First-principles data

Calculations on S randomly substituted for N in titanium nitride (TiN) in Fm-3m, cubic (12.0 per 100 lattice sites, or 24% of the N sites, atoms at rest, averaged over directions) with LDA + Kubo-Greenwood on PBEsol geometries yield a residual resistivity ρ0 of 88.5 μΩ-cm and a ρ_res/c (c = defect concentration) of 7.4 μΩ cm per % of sites.
Calculations on palladium on the indium site (Pd_In) in zinc-blende indium antimonide with r²SCAN+rVV10 (remark: this charge state isn't settled) yield a Q_Bader(Pd), q = -2 of -0.48 e.
With LDA on rescaled PBEsol geometries, we obtain for the [1-12] step on the (110) surface of rhodium (Rh) in Fm-3m, cubic (unreconstructed, one layer high, from the vicinal (11 9 -1) surface with terraces 10.9 Å wide) (remark: the same calculation in r2SCAN+rVV10 missed its lab check) an energy to form one repeat length of step edge of 302 meV and a ledge energy per unit length of 65.7 meV/Å.
Calculations on a C atom (in C8H10O2Ru; bonded to 3 C and Ru; one of 2 alike) of the adsorbed product of the step Ru(dmbd)(CO)3 → Ru(dmbd)(CO)2* + CO* (dmbd = 2,3-dimethylbutadiene) on Pt(111) with a quarter monolayer of O adsorbed at fcc hollows in a (2×2) pattern (coverage 0.94 per nm²) with r²SCAN+rVV10 (remark: the program warned about the relaxation's electronic state; the product may have lower forms) yield a min. C-C bond distance of 1.43 angstrom, a longest C–C bond length of 1.50 angstrom, a C-Ru bond distance of 2.16 angstrom and a height above the topmost non-hydrogen atom of the adsorbate-free surface of 3.2 angstrom.
Calculations on the transition state of the gas-phase reaction HfCpCl3 + cyclo[OSiH2OSiH2OSiH2] → Hf(OSiH2OSiH2OSiH2(cyclo[CHCHCHCHCH]))Cl3 (singlet path; second reactant: a molecular model of a siloxane ring of three Si; surface modeled: silica) with ωB97X-D3(BJ) (remark: another of the model's groups binds in the highest saddle, which may lie too low) yield a C-Si MBO (additional reactant–reactant bond) of 0.34 and a Σq_Hirshfeld (atoms of reactant 1) of -0.03 e.
Calculations on an antiparallel bilayer made of MgBr2 lying on GaSe, transformed by interlayer sliding from AbbA BaC stacking into AbbA CbA stacking (sites lettered from the bottom, anions in capitals, strained to a common lattice) with DFT (LDA) (remark: not checked against measurements) yield a unit-cell parameter of 3.723 angstrom, a shift in the vacuum electrostatic potential step, Δ(V_above − V_below) of 28.5 mV, a switchable vertical polarization in 2D (half the absolute difference in areal dipole density between the two states) of 0.126 pC/m, a sliding barrier out of AbbA CbA stacking of 11.16 meV per unit cell, a sliding barrier per area (out of AbbA CbA stacking) of 0.930 meV/Å² and an interlayer slip barrier from AbbA BaC stacking of 11.00 meV per unit cell.
With ωB97X-D3(BJ), we obtain for the gas-phase reaction of MoI4 with HN(CH3)2 to form Mo(N(CH3)2)I3 by proton transfer and HI elimination a Mo–I bond distance (reacting bond, first reactant) of 2.53 angstrom, a Mayer bond index for the Mo-I bond that reacts in the first reactant of 1.28, a Hirshfeld atomic charge on molybdenum in reactant 1 of 0.34 e, a bond distance d(H–N) (reactant 2, reacting bond) of 1.01 angstrom and a Mayer bond order of the second reactant's reacting hydrogen–nitrogen bond of 0.98.
With r²SCAN on r²SCAN+rVV10 geometries, we obtain for a freestanding ZrO2 membrane with (100) faces and 6 cation layers, derived from the antipolar orthorhombic Pbca polymorph (indexed on a 10.1 × 5.3 × 5.1 Å cell, with 2 H2O taken up on each face per 27 Å² cell) (remark: the same calculation in r2SCAN+rVV10 missed its lab check; the bare film is only metastable) an adsorption energy per H2O relative to the bare film (negative if favorable) of -1.682 eV.